Simulation summary

According to HSE06-D3(BJ)//r²SCAN+rVV10, the etch step (*N)2(*NH)SiCl + H2O(g) → (*N)(*NH)SiCl(OH) + *NH (H2O breaking the Si-N back bond (to *N)) on β-Si$_3$N$_4$(0001) with 6.0 × 10¹⁴ Cl/cm² and 6.0 × 10¹⁴ NH/cm² (1.50 nm² cell) (remark: r2SCAN+rVV10 missed its lab check on barriers) has an E$_a$ (from the adsorbed state) of 2.40 eV, an E(TS) − E(separated reactants) of 2.24 eV and a backward activation energy E$_a$,b of 1.63 eV. According to HSE06-D3(BJ)//r²SCAN+rVV10 with a ωB97M-V cluster correction, the reaction O-H* + ReF6 → O-ReF5* + HF (first ligand exchange) on α-cristobalite SiO$_2$(101) surface with a single-silanol density of 4.9 nm⁻² (1.63 nm² cell) (remark: r2SCAN+rVV10 missed its lab check on barriers) has an E$_a$ from the adsorbed state of 0.61 eV, an apparent activation energy (TS relative to the separated reactants) of 0.26 eV, a reverse activation energy from the adsorbed products of 0.58 eV and an energetic span of the reaction path, desorption included (largest rise from any state to a later one) of 0.61 eV. According to r²SCAN+rVV10, the etch step (*Ge)2(*GeH)Ge(SH) + HBr(g) → (*Ge)2(*GeH)GeBr + H2S(g) (HBr replacing SH) on Ge(100)-(2×1), with one SH and one H on each dimer, and every SH on the same side of the row (at the Ge that starts bonded to S at 2.27, Ge at 2.45, Ge at 2.46 and Ge at 2.51 Å, whose 2.27 Å bond breaks, 1.28 nm² cell) (remark: this method missed its lab check on barriers) has an E$_a$ (from the adsorbed state) of 0.66 eV, an E(TS) − E(separated reactants) of 0.26 eV and a reverse activation energy relative to the adsorbed products of 0.84 eV. At the HSE06-D3(BJ)//r²SCAN+rVV10 level, the reaction CH3* + H* → CH4(g) (recombinative desorption) at two bonded surface atoms (Ga-CH3 and Sb-H) on otherwise uncovered (110) surface of GaAs (1.35 nm² cell) (remark: r2SCAN+rVV10 missed its lab check on barriers) shows an E$_{act}$ of 1.31 eV and a reverse activation energy from the adsorbed products of 1.91 eV. At the HSE06-D3(BJ)//r²SCAN+rVV10 level, the etch step (*Si)3Si(CH3) + HCl(g) → (*Si)2SiCl(CH3) + *SiH (HCl breaking the Si-Si back bond) on Si(111) with a monolayer of H (one on each outermost Si atom) (1.15 nm² cell) (remark: r2SCAN+rVV10 missed its lab check on barriers; a lower path may exist) shows an E$_a$ (from the adsorbed state) of 1.95 eV, an E(TS) − E(separated reactants) of 1.76 eV, a backward activation energy E$_a$,b of 1.49 eV and an overall energy barrier (largest rise from any state to a later one) of 1.95 eV. According to HSE06-D3(BJ)//r²SCAN+rVV10, the reaction O-H* + Zr(OMe)4 → O-Zr(OMe)3* + MeOH (first ligand exchange) on hydroxylated m-ZrO$_2$($\bar{1}$11) surface with 4.5 nm⁻² of bridging OH (1.33 nm² cell) (remark: r2SCAN+rVV10 missed its lab check on barriers) has an activation energy E$_a$ measured from the adsorbed state of 0.68 eV, a ΔE‡ relative to separated reactants of -3.53 eV, a reverse activation energy relative to the adsorbed products of 0.13 eV and an overall barrier for reaction and desorption, taken as the largest uphill energy difference from any earlier to any later state of 1.14 eV. At the HSE06-D3(BJ)//r²SCAN+rVV10 level, the reaction Cl* + H* → HCl(g) (recombinative desorption) at the two atoms of one dimer (Ge-Cl and Ge-H) on otherwise clean Si(001)-2×1, with its top three layers of Ge (2.36 nm² cell) (remark: r2SCAN+rVV10 missed its lab check on barriers) shows an E$_{act}$ of 1.66 eV, a reverse activation energy from the adsorbed products of 0.14 eV and an energetic span of the reaction path, desorption included (largest rise from any state to a later one) of 1.87 eV. According to rev-vdW-DF2//r²SCAN+rVV10, the etch step *IrCl2 + *Cl → IrCl3(g) (the Ir is an adatom, and takes Cl from the terrace) on Ir(111) + 1.0 Cl nm⁻² (terrace) (1.02 nm² cell) (remark: not checked against measurements; a lower path may exist; a structure isn't fully relaxed; other bonds change too) has an E$_{act}$ of 0.36 eV. According to rev-vdW-DF2//r²SCAN+rVV10, the reaction O-H* + GeBr4 → O-GeBr3* + HBr (first ligand exchange) on hydroxylated α-Al2O3(0001), with 15.3 bridging OH per nm² (1.37 nm² cell) (remark: r2SCAN+rVV10 missed its lab check on barriers; a lower path may exist; the saddle covers only part of the step) has an activation energy E$_a$ measured from the adsorbed state of 0.63 eV, a ΔE‡ relative to separated reactants of 0.11 eV and an overall barrier for reaction and desorption, taken as the largest uphill energy difference from any earlier to any later state of 0.88 eV. According to HSE06-D3(BJ)//r²SCAN+rVV10, the ligand transfer F* + BCl3 → Cl* + BFCl2, which hands Cl to a top Sc atom (originally bonded to 6 F) on sixfold-coordinated site on ScF$_3$(100) (1.62 nm² cell) (remark: r2SCAN+rVV10 missed its lab check on barriers) has an E$_a$ from the adsorbed state of 0.34 eV, an energy of the transition state relative to the isolated reactants of -0.83 eV, a reverse activation energy from the adsorbed products of 0.96 eV and an effective barrier including desorption, defined as the largest rise from any state to a later state of 1.29 eV. At the ωB97M-V//r²SCAN+rVV10 level, the ligand transfer F* + HCOOH → HCOO* + HF, which hands HCOO to a top La atom (originally bonded to 9 F) on LaF$_3$(0001) surface (1.33 nm² cell) (remark: r2SCAN+rVV10 missed its lab check on barriers; a lower path may exist; the saddle may be that of another motion) shows an E$_a$ from the adsorbed state of 0.50 eV, an energy of the transition state relative to the isolated reactants of -0.48 eV, a reverse activation energy from the adsorbed products of 0.46 eV and an effective barrier including desorption, defined as the largest rise from any state to a later state of 0.92 eV. According to RPBE//r²SCAN+rVV10, the reaction Al(CH3)3(g) + NH2* → NH(Al(CH3)2)* + CH4(g) (exchange with a surface group; the two bonds swap partners) at a surface Al atom on otherwise clean AlN(10-10) (a neighbouring N bears H, 1.23 nm² cell) (remark: not checked against measurements) has an E$_a$ from the adsorbed state of 1.51 eV, an apparent activation energy (TS relative to the separated reactants) of 0.36 eV and a reverse activation energy from the adsorbed products of 1.97 eV. At the r²SCAN+rVV10 level, the reaction Ga(C2H5)2* → GaC2H5* + H* + C2H4(g) (β-hydride elimination; the group's β H atom goes to a surface Ga atom that is three or more bonds from its site) at two bonded surface atoms (Ga-H and As-Ga(C2H5)2) on otherwise uncovered (110) surface of GaAs (1.35 nm² cell) (remark: not checked against measurements) shows an E$_{act}$ of 1.31 eV, a reverse activation energy from the adsorbed products of 0.50 eV and an energetic span of the reaction path, desorption included (largest rise from any state to a later one) of 1.45 eV. According to rev-vdW-DF2//r²SCAN+rVV10, the reaction O-Zr(NEtMe)3* + H2O → O-Zr(NEtMe)2(OH)* + HNEtMe (co-reactant's ligand exchange; following O-H* + Zr(NEtMe)4 → O-Zr(NEtMe)3* + HNEtMe; the grafted Zr is bonded to one O and one OH of the surface) on amorphous Ta$_2$O$_5$ surface with an OH density of 4.7 nm⁻² (1.27 nm² cell) (remark: r2SCAN+rVV10 missed its lab check on barriers; a barrierless path may exist; a higher saddle may lie on the way; a lower path may exist; one patch of a glass that a learned potential made; other bonds change too; the saddle covers only a later part of the step) has an activation energy from the start of the reaction path of 0.00 eV and an apparent activation energy (TS relative to the separated reactants) of -1.01 eV. According to ωB97M-V//r²SCAN+rVV10, the reaction O-H* + GaMe3 → O-GaMe2* + CH4 (first ligand exchange) on hydroxylated wurtzite ZnO(10-10), with 3.0 terminal OH, 3.0 bridging OH and 3.0 H2O per nm² (1.34 nm² cell) (remark: r2SCAN+rVV10 missed its lab check on barriers) has an E$_a$ from the adsorbed state of 0.85 eV, an apparent activation energy (TS relative to the separated reactants) of -0.16 eV, a reverse activation energy from the adsorbed products of 2.18 eV and an energetic span of the reaction path, desorption included (largest rise from any state to a later one) of 0.85 eV. According to RPBE//r²SCAN+rVV10, the etch step NF3(g) → F (on 1 Zn) + NF2 (on 1 S) (NF3 breaking its N-F bond) on adsorbate-free zinc-blende ZnS(110) surface (1.22 nm² cell) (remark: not checked against measurements) has an E$_a$ from the adsorbed state of 0.41 eV, an energy of the transition state relative to the isolated reactants of 0.64 eV, an activation barrier in the reverse direction of 0.34 eV and an overall barrier (largest rise from any state to a later one) of 0.64 eV.